BaCuAmO2(BO3) in P4bm, no. 100
functional: r2SCAN
net magnetic moment μ: 0.0 Bohr magnetons per atom

Nb3Fe in P21/m, no. 11
functional: r2SCAN
mean atomic volume: 17 Å³ per atom